DFT results

formula; space group; case; method; result
LaPtSn; F-43m, No. 216; -; MACE-MPA-0 (machine-learned potential); "polycrystalline longitudinal sound velocity 3.402 km s⁻¹; aggregate shear-wave velocity VS 1.552 km s⁻¹; Debye temperature derived from elastic moduli 171.5 K"
CrNi₃S₆; R-3, No. 148; on the lattice of CrMn3S6; DFT-PBEsol; theoretical energy gap 0.00 eV